Computed values

(101)-oriented α-cristobalite SiO2 with a single-silanol surface concentration of 4.9 × 10¹⁴ cm⁻², C atom (in C6H17HfN2O2; bonded to 3 H and N; one of 2 alike) of the adsorbed product of the step O-Hf(NEtMe)3* + H2O2 → O-Hf(NEtMe)2(OOH)* + HNEtMe (earlier: Hf(NEtMe)4 binds at O-H and loses NEtMe as HNEtMe), surface concentration Γ = 0.61 nm⁻²; r2SCAN+rVV10 (remark: the product may have lower forms); min. C-H bond distance: 1.09 Å; longest C-H bond distance: 1.10 Å; bond distance R(C–N): 1.45 Å; vertical distance above the highest heavy atom of the adsorbate-free surface: 3.8 Å
Ru(0001), with a quarter layer of O in hcp hollows (2×2), C atom (bonded to 2 H and 2 C; one of 2 alike) of intact adsorbed BuOH, coverage 0.99 per nm²; r2SCAN+rVV10; min. C-H bond distance: 1.09 Å; longest C-H bond distance: 1.10 Å; interatomic distance between bonded C atoms: 1.52 Å; vertical distance above the highest heavy atom of the adsorbate-free surface: 2.9 Å
Si(100)-(2×1), with one F on each dimer atom, C atom (in C2H6Al; bonded to 3 H and Al; one of 2 alike) of reacted AlMe3 (split into C2H6AlF (with F from the slab, on F) and CH3 (on Si)), coverage 0.85 per nm²; r2SCAN+rVV10 (remark: other products may be lower); min. C-H bond distance: 1.09 Å; longest C-H bond distance: 1.10 Å; bond distance R(C–Al): 1.94 Å; vertical distance above the highest heavy atom of the adsorbate-free surface: 0.9 Å
β-Si3N4(0001) (6.0 OH/nm², 6.0 NH/nm²), C atom (in C8H25HfN4; bonded to 3 H and N; C-N 1.44 Å; one of 6 alike) of reacted Hf(NMe2)4 (turned into C8H25HfN4 (with H from the slab, on O)), surface concentration Γ = 0.67 nm⁻²; r2SCAN+rVV10 (remark: the surface is metastable, as it has a lower form; other products may be lower); min. C-H bond distance: 1.09 Å; longest C-H bond distance: 1.10 Å; vertical distance above the highest heavy atom of the adsorbate-free surface: 2.9 Å
pristine monoclinic HfO2(-111), C atom (bonded to 3 H and N; C-N 1.48 Å) of intact adsorbed SiMe3(NMe2), surface concentration Γ = 0.76 nm⁻²; r2SCAN+rVV10; min. C-H bond distance: 1.09 Å; longest C-H bond distance: 1.10 Å; vertical distance above the highest heavy atom of the adsorbate-free surface: 1.9 Å
bare RuAl (110) substrate, C atom (bonded to 3 H and Ga, and to Ru of the surface; one of 2 alike) of intact adsorbed GaMe3, surface concentration Γ = 1.00 nm⁻²; r2SCAN+rVV10 (remark: at best metastable, as a reacted form is lower); min. C-H bond distance: 1.09 Å; longest C-H bond distance: 1.11 Å; bond distance R(C–Ga): 2.02 Å; C–Ru bond length to the surface: 2.57 Å; vertical distance above the highest heavy atom of the adsorbate-free surface: 2.7 Å